{"formula": "the gas-phase dissociative ionization e⁻ + Mo(iPrCp)H → Mo(iPrCp) + H⁺ + 2 e⁻", "xc": "ωB97M-V//ωB97X-D3(BJ)", "remark": "not checked against measurements; a ground state's spin is unsure", "thermodynamic threshold (T = 0 K) [eV]": 16.65}
{"formula": "TiF(NH3) + F⁻ channel of DEA to gaseous TiF2(NH3)", "xc": "r²SCAN-D4//ωB97X-D3(BJ)", "remark": "not checked against measurements; a ground state's spin is unsure", "thermodynamic threshold (T = 0 K) [eV]": 3.33}